Calculated properties

## Ca3Ti3Cu4 (space group Pmmn)
PET-MAD, harmonic, on a structure that the potential relaxed and DFT didn't results
lowest zone-center optical phonon frequency (MLIP, imaginary shown as negative): 7 cm⁻¹
ML-potential frequency of the top Gamma-point phonon excluding the LO shift: 289 cm⁻¹
lowest vibrational wavenumber among modes that double the unit cell (machine-learned force field, negative when imaginary): 4 cm⁻¹
most negative phonon frequency (MLIP, 0 if no imaginary modes): 0 cm⁻¹
highest phonon frequency from a machine-learned interatomic potential: 289 cm⁻¹
average vibrational frequency calculated with a machine-learned force field: 150 cm⁻¹

## Ti2(CN2)N2 (space group P-3m1)
PET-MAD, harmonic, on a structure that the potential relaxed and DFT didn't results
lowest zone-center optical phonon frequency (MLIP, imaginary shown as negative): 165 cm⁻¹
ML-potential frequency of the top Gamma-point phonon excluding the LO shift: 2047 cm⁻¹
lowest vibrational wavenumber among modes that double the unit cell (machine-learned force field, negative when imaginary): 35 cm⁻¹
most negative phonon frequency (MLIP, 0 if no imaginary modes): 0 cm⁻¹
highest phonon frequency from a machine-learned interatomic potential: 2171 cm⁻¹
average vibrational frequency calculated with a machine-learned force field: 521 cm⁻¹

## ZrB₃ (space group P3̄m1)
PET-MAD, harmonic, on a structure that the potential relaxed and DFT didn't results
lowest zone-center optical phonon frequency (MLIP, imaginary shown as negative): 61 cm⁻¹
ML-potential frequency of the top Gamma-point phonon excluding the LO shift: 1027 cm⁻¹
lowest vibrational wavenumber among modes that double the unit cell (machine-learned force field, negative when imaginary): 30 cm⁻¹
most negative phonon frequency (MLIP, 0 if no imaginary modes): 0 cm⁻¹
highest phonon frequency from a machine-learned interatomic potential: 1027 cm⁻¹
average vibrational frequency calculated with a machine-learned force field: 510 cm⁻¹

## NiAs₂S₄ (space group Pbam)
PET-MAD, harmonic, on a structure that the potential relaxed and DFT didn't results
lowest zone-center optical phonon frequency (MLIP, imaginary shown as negative): -7 cm⁻¹
ML-potential frequency of the top Gamma-point phonon excluding the LO shift: 398 cm⁻¹
lowest vibrational wavenumber among modes that double the unit cell (machine-learned force field, negative when imaginary): 12 cm⁻¹
highest phonon frequency from a machine-learned interatomic potential: 398 cm⁻¹

## BaYO(BO3) (space group Ama2)
PET-MAD, harmonic, on a structure that the potential relaxed and DFT didn't results
lowest zone-center optical phonon frequency (MLIP, imaginary shown as negative): -35 cm⁻¹
ML-potential frequency of the top Gamma-point phonon excluding the LO shift: 1292 cm⁻¹
lowest vibrational wavenumber among modes that double the unit cell (machine-learned force field, negative when imaginary): -40 cm⁻¹
most negative phonon frequency (MLIP, 0 if no imaginary modes): -40 cm⁻¹
highest phonon frequency from a machine-learned interatomic potential: 1334 cm⁻¹

## MnGeS₃ (space group C222₁)
PET-OMat, harmonic, on a structure that the potential relaxed and DFT didn't results
lowest zone-center optical phonon frequency (MLIP, imaginary shown as negative): 80 cm⁻¹
ML-potential frequency of the top Gamma-point phonon excluding the LO shift: 383 cm⁻¹
lowest vibrational wavenumber among modes that double the unit cell (machine-learned force field, negative when imaginary): 37 cm⁻¹
most negative phonon frequency (MLIP, 0 if no imaginary modes): 0 cm⁻¹
highest phonon frequency from a machine-learned interatomic potential: 396 cm⁻¹
average vibrational frequency calculated with a machine-learned force field: 211 cm⁻¹

## Mg₃Au₂Al₅ (space group C2/c)
PET-MAD, harmonic, on a structure that the potential relaxed and DFT didn't results
lowest zone-center optical phonon frequency (MLIP, imaginary shown as negative): 53 cm⁻¹
ML-potential frequency of the top Gamma-point phonon excluding the LO shift: 372 cm⁻¹
lowest vibrational wavenumber among modes that double the unit cell (machine-learned force field, negative when imaginary): 37 cm⁻¹
most negative phonon frequency (MLIP, 0 if no imaginary modes): 0 cm⁻¹
highest phonon frequency from a machine-learned interatomic potential: 376 cm⁻¹
average vibrational frequency calculated with a machine-learned force field: 211 cm⁻¹

## Ba₂(VO)₃(PF₆)F₁₂ (space group R32)
a learned potential, harmonic, on a structure that the potential relaxed and DFT didn't results
lowest zone-center optical phonon frequency (MLIP, imaginary shown as negative): -17 cm⁻¹
ML-potential frequency of the top Gamma-point phonon excluding the LO shift: 1096 cm⁻¹
lowest vibrational wavenumber among modes that double the unit cell (machine-learned force field, negative when imaginary): -18 cm⁻¹
most negative phonon frequency (MLIP, 0 if no imaginary modes): -18 cm⁻¹
highest phonon frequency from a machine-learned interatomic potential: 1097 cm⁻¹

## CoSn2O2F3 (space group P21/c)
PET-OMat, harmonic, on a structure that the potential relaxed and DFT didn't results
lowest zone-center optical phonon frequency (MLIP, imaginary shown as negative): -17 cm⁻¹
ML-potential frequency of the top Gamma-point phonon excluding the LO shift: 674 cm⁻¹
lowest vibrational wavenumber among modes that double the unit cell (machine-learned force field, negative when imaginary): -17 cm⁻¹
most negative phonon frequency (MLIP, 0 if no imaginary modes): -17 cm⁻¹
highest phonon frequency from a machine-learned interatomic potential: 679 cm⁻¹

## Sr₅P₂O₂ (space group Pbam)
PET-MAD, harmonic, on a structure that the potential relaxed and DFT didn't results
lowest zone-center optical phonon frequency (MLIP, imaginary shown as negative): 49 cm⁻¹
ML-potential frequency of the top Gamma-point phonon excluding the LO shift: 391 cm⁻¹
lowest vibrational wavenumber among modes that double the unit cell (machine-learned force field, negative when imaginary): 16 cm⁻¹
most negative phonon frequency (MLIP, 0 if no imaginary modes): 0 cm⁻¹
highest phonon frequency from a machine-learned interatomic potential: 418 cm⁻¹
average vibrational frequency calculated with a machine-learned force field: 181 cm⁻¹

## MgMo₂Se₇ (space group P1)
a learned potential, harmonic, on a structure that the potential relaxed and DFT didn't results
lowest zone-center optical phonon frequency (MLIP, imaginary shown as negative): 7 cm⁻¹
ML-potential frequency of the top Gamma-point phonon excluding the LO shift: 365 cm⁻¹
lowest vibrational wavenumber among modes that double the unit cell (machine-learned force field, negative when imaginary): -17 cm⁻¹
most negative phonon frequency (MLIP, 0 if no imaginary modes): -17 cm⁻¹
highest phonon frequency from a machine-learned interatomic potential: 399 cm⁻¹

## CaNb₆Ga (space group Cmcm)
PET-MAD, harmonic, on a structure that the potential relaxed and DFT didn't results
lowest zone-center optical phonon frequency (MLIP, imaginary shown as negative): 2 cm⁻¹
ML-potential frequency of the top Gamma-point phonon excluding the LO shift: 240 cm⁻¹
lowest vibrational wavenumber among modes that double the unit cell (machine-learned force field, negative when imaginary): 1 cm⁻¹
most negative phonon frequency (MLIP, 0 if no imaginary modes): 0 cm⁻¹
highest phonon frequency from a machine-learned interatomic potential: 240 cm⁻¹
average vibrational frequency calculated with a machine-learned force field: 130 cm⁻¹

## Bi2O3 (space group Cm)
a learned potential, harmonic, on a structure that the potential relaxed and DFT didn't results
lowest zone-center optical phonon frequency (MLIP, imaginary shown as negative): 64 cm⁻¹
ML-potential frequency of the top Gamma-point phonon excluding the LO shift: 517 cm⁻¹
lowest vibrational wavenumber among modes that double the unit cell (machine-learned force field, negative when imaginary): -43 cm⁻¹
most negative phonon frequency (MLIP, 0 if no imaginary modes): -81 cm⁻¹
highest phonon frequency from a machine-learned interatomic potential: 603 cm⁻¹

## Ca₃Ag₄Si₃ (space group Amm2)
PET-MAD, harmonic, on a structure that the potential relaxed and DFT didn't results
lowest zone-center optical phonon frequency (MLIP, imaginary shown as negative): 16 cm⁻¹
ML-potential frequency of the top Gamma-point phonon excluding the LO shift: 304 cm⁻¹
lowest vibrational wavenumber among modes that double the unit cell (machine-learned force field, negative when imaginary): 8 cm⁻¹
most negative phonon frequency (MLIP, 0 if no imaginary modes): 0 cm⁻¹
highest phonon frequency from a machine-learned interatomic potential: 310 cm⁻¹
average vibrational frequency calculated with a machine-learned force field: 162 cm⁻¹

## Cu2HgBeO5 (space group P2)
PET-OMat, harmonic, on a structure that the potential relaxed and DFT didn't results
lowest zone-center optical phonon frequency (MLIP, imaginary shown as negative): 24 cm⁻¹
ML-potential frequency of the top Gamma-point phonon excluding the LO shift: 831 cm⁻¹
lowest vibrational wavenumber among modes that double the unit cell (machine-learned force field, negative when imaginary): 12 cm⁻¹
most negative phonon frequency (MLIP, 0 if no imaginary modes): 0 cm⁻¹
highest phonon frequency from a machine-learned interatomic potential: 836 cm⁻¹
average vibrational frequency calculated with a machine-learned force field: 368 cm⁻¹

## SrMg2O3 (space group Immm)
PET-MAD, harmonic, on a structure that the potential relaxed and DFT didn't results
lowest zone-center optical phonon frequency (MLIP, imaginary shown as negative): 118 cm⁻¹
ML-potential frequency of the top Gamma-point phonon excluding the LO shift: 575 cm⁻¹
lowest vibrational wavenumber among modes that double the unit cell (machine-learned force field, negative when imaginary): 71 cm⁻¹
most negative phonon frequency (MLIP, 0 if no imaginary modes): 0 cm⁻¹
highest phonon frequency from a machine-learned interatomic potential: 688 cm⁻¹
average vibrational frequency calculated with a machine-learned force field: 345 cm⁻¹